Calculations on TiTaAl (space group P6₃/mmc) with r²SCAN yield a mean on-site interatomic force constant (IFC) for Ti of 178 N/m, a mean on-site interatomic force constant (IFC) for Ta of 200 N/m and a mean on-site interatomic force constant (IFC) for Al of 154 N/m. With r2SCAN+U, we obtain for Ca₅VO₆ (space group C2/m) a mean on-site interatomic force constant (IFC) for Ca of 163 N/m, a mean on-site interatomic force constant (IFC) for V of 148 N/m and a mean on-site interatomic force constant (IFC) for O of 133 N/m. With r²SCAN, we obtain for Rb3PdH5 (space group P4/mbm) a mean on-site interatomic force constant (IFC) for Rb of 27 N/m, a mean on-site interatomic force constant (IFC) for Pd of 282 N/m and a mean on-site interatomic force constant (IFC) for H of 64 N/m. Calculations on PdSiF₆ (space group R-3) with r²SCAN yield a mean on-site interatomic force constant (IFC) for Pd of 208 N/m, a mean on-site interatomic force constant (IFC) for Si of 595 N/m and a mean on-site interatomic force constant (IFC) for F of 188 N/m. Calculations on winstanleyite (TiTe₃O₈) with r²SCAN yield a mean on-site interatomic force constant (IFC) for Ti of 293 N/m, a mean on-site interatomic force constant (IFC) for Te of 402 N/m and a mean on-site interatomic force constant (IFC) for O of 207 N/m. Calculations on RbSm(CO₃)₂ (space group C2/c) with r²SCAN yield a mean on-site interatomic force constant (IFC) for Rb of 44 N/m, a mean on-site interatomic force constant (IFC) for Sm of 224 N/m, a mean on-site interatomic force constant (IFC) for C of 894 N/m and a mean on-site interatomic force constant (IFC) for O of 388 N/m. With r²SCAN, we obtain for La₃ZnAlS₇ (space group P6₃) a mean on-site interatomic force constant (IFC) for La of 109 N/m, a mean on-site interatomic force constant (IFC) for Zn of 138 N/m, a mean on-site interatomic force constant (IFC) for Al of 212 N/m and a mean on-site interatomic force constant (IFC) for S of 117 N/m. Calculations on Li₂UMo₂O₁₀ (space group P-1) with r²SCAN yield a mean on-site interatomic force constant (IFC) for Li of 46 N/m, a mean on-site interatomic force constant (IFC) for U of 732 N/m, a mean on-site interatomic force constant (IFC) for Mo of 962 N/m and a mean on-site interatomic force constant (IFC) for O of 249 N/m. With r2SCAN+rVV10, we obtain for In₂SiSeS₂ (space group P-1) a mean on-site interatomic force constant (IFC) for In of 27 N/m, a mean on-site interatomic force constant (IFC) for Si of 281 N/m, a mean on-site interatomic force constant (IFC) for Se of 98 N/m and a mean on-site interatomic force constant (IFC) for S of 141 N/m. Calculations on ZnBeSe2 (space group P3m1) with r²SCAN yield a mean on-site interatomic force constant (IFC) for Zn of 121 N/m, a mean on-site interatomic force constant (IFC) for Be of 97 N/m and a mean on-site interatomic force constant (IFC) for Se of 152 N/m. Calculations on Eu(OH)I (space group C2/m) with r²SCAN yield a mean on-site interatomic force constant (IFC) for Eu of 99 N/m, a mean on-site interatomic force constant (IFC) for O of 337 N/m, a mean on-site interatomic force constant (IFC) for H of 275 N/m and a mean on-site interatomic force constant (IFC) for I of 38 N/m. With r²SCAN, we obtain for NaCl a mean on-site interatomic force constant (IFC) for Na of 36 N/m and a mean on-site interatomic force constant (IFC) for Cl of 45 N/m. Calculations on Cu₃FeS₄ (space group P-43m) with r²SCAN yield a mean on-site interatomic force constant (IFC) for Cu of 94 N/m, a mean on-site interatomic force constant (IFC) for Fe of 213 N/m and a mean on-site interatomic force constant (IFC) for S of 135 N/m. With r2SCAN+rVV10, we obtain for Co(C₁₀H₈N₂)(C₂O₄) (space group C2) a mean on-site interatomic force constant (IFC) for N of 631 N/m, a mean on-site interatomic force constant (IFC) for H of 231 N/m, a mean on-site interatomic force constant (IFC) for Co of 205 N/m, a mean on-site interatomic force constant (IFC) for C of 809 N/m and a mean on-site interatomic force constant (IFC) for O of 423 N/m. Calculations on BaSbSe₂F (space group P-1) with r2SCAN+rVV10 yield a mean on-site interatomic force constant (IFC) for Ba of 94 N/m, a mean on-site interatomic force constant (IFC) for Sb of 137 N/m, a mean on-site interatomic force constant (IFC) for Se of 91 N/m and a mean on-site interatomic force constant (IFC) for F of 56 N/m. With r2SCAN+rVV10, we obtain for InSb₂S₄Cl (space group C2/m) a mean on-site interatomic force constant (IFC) for In of 129 N/m, a mean on-site interatomic force constant (IFC) for Sb of 116 N/m, a mean on-site interatomic force constant (IFC) for S of 112 N/m and a mean on-site interatomic force constant (IFC) for Cl of 47 N/m. With r²SCAN, we obtain for BaCdO₂ (space group Pnma) a mean on-site interatomic force constant (IFC) for Ba of 106 N/m, a mean on-site interatomic force constant (IFC) for Cd of 130 N/m and a mean on-site interatomic force constant (IFC) for O of 97 N/m. With r2SCAN+U, we obtain for BaMn₂(PO₄)₂ (space group R-3) a mean on-site interatomic force constant (IFC) for Ba of 67 N/m, a mean on-site interatomic force constant (IFC) for Mn of 144 N/m, a mean on-site interatomic force constant (IFC) for P of 985 N/m and a mean on-site interatomic force constant (IFC) for O of 315 N/m. With r2SCAN+U, we obtain for Li₂BaMnV₂O₈ (space group P-3) a mean on-site interatomic force constant (IFC) for Li of 69 N/m, a mean on-site interatomic force constant (IFC) for Ba of 90 N/m, a mean on-site interatomic force constant (IFC) for Mn of 131 N/m, a mean on-site interatomic force constant (IFC) for V of 806 N/m and a mean on-site interatomic force constant (IFC) for O of 229 N/m. Calculations on BaIn₂Te₂S₂ (space group Cccm) with r2SCAN+rVV10 yield a mean on-site interatomic force constant (IFC) for Ba of 55 N/m, a mean on-site interatomic force constant (IFC) for In of 137 N/m, a mean on-site interatomic force constant (IFC) for Te of 97 N/m and a mean on-site interatomic force constant (IFC) for S of 97 N/m. With r2SCAN+rVV10, we obtain for GaSiS₃ (space group P-31m) a mean on-site interatomic force constant (IFC) for Ga of 95 N/m, a mean on-site interatomic force constant (IFC) for Si of 317 N/m and a mean on-site interatomic force constant (IFC) for S of 150 N/m. With r²SCAN, we obtain for CuAl (space group C2/m) a mean on-site interatomic force constant (IFC) for Cu of 85 N/m and a mean on-site interatomic force constant (IFC) for Al of 126 N/m. Calculations on KSi (space group P-43n) with r²SCAN yield a mean on-site interatomic force constant (IFC) for K of 27 N/m and a mean on-site interatomic force constant (IFC) for Si of 125 N/m. Calculations on BeSiAsP (space group I2₁2₁2₁) with r²SCAN yield a mean on-site interatomic force constant (IFC) for Be of 138 N/m, a mean on-site interatomic force constant (IFC) for Si of 244 N/m, a mean on-site interatomic force constant (IFC) for As of 210 N/m and a mean on-site interatomic force constant (IFC) for P of 212 N/m.